compound  space group  functional  total magnetic moment per atom [Bohr magnetons per atom]
tetragonal Li2ZrHgCd2  P4/mmm  DFT-r2SCAN  0.00
K2B12H3I9  R3  DFT-r2SCAN  0.00
double perovskite Sr2CaWO6  P21/c  DFT-r2SCAN  0.00
tetragonal LaTcB  P4/nmm  DFT-PBEsol  0.00